DFT results

formula  symmetry  system  method  remark  result  measured
WMo6  #12  (001) surface plane, 5.2 Å thick  PBE  -  calculated electronic band gap 0.00 eV  -
Sn4TeS3Se4  #156  -  revPBE+D3(BJ)  doubtful: it relaxed to a cell whose proportions differ from the given one's by over 8%  calculated electronic band gap 0.47 eV  -
ScCrFeCoO6  #146  -  PET-OMat-S (machine-learned potential)  -  B0 184 GPa  -
In2Ga2PAs3  #25  neutral In on the P site (InP), 32-atom supercell, referenced to the pure elements  PET-MAD-S 1.6 (machine-learned potential)  -  E_form 2.39 eV  -
La2HfTiO7  #74  -  HSEsol  -  calculated electronic band gap 4.69 eV  -
β-GaSe  #194  two-dimensional crystal, 2L  r²SCAN+D3(BJ)  -  EA 3.65 eV  GaSe (phase not stated): electron affinity 3.35 eV
ZnTe  -  -  PBE+D3  -  calculated maximum gap around the Fermi energy 1.042 eV; calculated energy separation between the highest filled and lowest empty states 1.042 eV  band gap 2.3 eV (zincblende)
TaTiRu2  #51  (100) surface plane, 8.8 Å thick  PBEsol  -  surface energy per unit area 2.46 J/m^2  -
WTiIr2O8  Immm  -  PBEsol  -  unit-cell edge length a 6.116 Å; lattice parameter b 6.454 Å; lattice constant c 6.519 Å; ρ 9.604 g/cm3; average distance from each atom to its closest neighbor 1.953 Å; minimum nearest-neighbour distance 1.942 Å  -
KInS2  #166  (11-20) surface plane, 3.9 Å thick  HSE06@PBE  -  EA 2.41 eV  -
Ga13C2  #166  (11-20) surface plane, 7.6 Å thick  PBE+D3(BJ)  -  D(E) averaged from about 0.2 eV below to about 0.2 eV above EF 0.273 states/eV per atom  -
CuAu-ordered GaSb0.5As0.5  #115  Te substitutional on As (TeAs), sublattice concentration 1/8  PBEsol  -  unit-cell edge length a 4.209 Å; lattice constant c 5.927 Å; mean dopant-site bond length (CN = 4) 2.748 Å; relative change in volume per atom 2.608 %  -
ScTa2NbRe2  #8  -  PET-OMAD-S (machine-learned potential)  -  Hill-averaged shear modulus GH 63.70 GPa; modulus of elasticity (Hill average) 172.6 GPa; highest Γ-point phonon frequency of the simulation cell 310.6 cm-1; mixing energy relative to ScNb3Re2 and ScTa3Re2 in the Cm structure 7.138 meV atom⁻¹  -
Zr2Ti2VN5  Imm2  (010) surface, 4.4 Å film  PBEsol  -  average distance from each atom to its closest neighbor 2.090 Å; distance between the top and bottom atomic planes of the slab 2.701 Å; minimum nearest-neighbour distance 2.047 Å  -
ordered W0.5Mo0.5N  #44  (100) surface plane, 5.7 Å thick  PBEsol  doubtful  D(E) averaged from about 0.2 eV below to about 0.2 eV above EF 0.363 states/eV per atom  -
4H-ZnS  -  (10-10) surface plane, 10.0 Å thick  PBEsol+D3  -  calculated direct band gap 1.851 eV  bulk ZnS (4H, P63mc): band gap 3.85 eV
Mn2As  #129  (100) surface plane, 3.6 Å thick  PBEsol  -  work function 4.18 eV  -
AlCl3  #12  two-dimensional crystal, 1-layer  r²SCAN+rVV10  -  EA 2.04 eV  -
Ag2CuSn  Pm  (010) surface, 6.9 Å film  r2SCAN  -  work function 4.53 eV  -
ordered Ge0.375Si0.625  #156  -  HSE06@PBE  -  calculated maximum gap around the Fermi energy 0.808 eV; calculated energy separation between the highest filled and lowest empty states 0.808 eV  -
PtPb4  #68  (001) surface plane, 10.0 Å thick  PBEsol  doubtful  D(E) averaged from about 0.2 eV below to about 0.2 eV above EF 0.618 states/eV per atom  -
Au3Bi  #59  (100) surface plane, 4.6 Å thick  MS2  -  calculated electronic band gap 0.00 eV  -
MgGdGa  #189  (10-10) surface plane, 18.8 Å thick  MACE-MPA-0 (machine-learned potential)  -  surface energy per unit area 1.19 J/m^2  -
ordered HfS0.5Se1.5  #156  As substitutional on S (AsS), sublattice concentration 1/4  PBE+D3(BJ)  -  unit-cell edge length a 3.685 Å; lattice constant c 11.93 Å; mean dopant-site bond length (CN = 3) 2.650 Å; relative change in volume per atom -1.062 %  -